First-principles data

Crystal  Space group  Case  Method  Remark  Distance from the Al atom to its nearest neighbour, Se (charge +3) [Å]  Distance from the Al atom to its nearest neighbour, Se (charge +1) [Å]
wurtzite CdSe  P63mc  interstitial Al  DD-RSH-CAM  the guest may have taken a host atom's site; this charge state isn't settled  2.38  2.41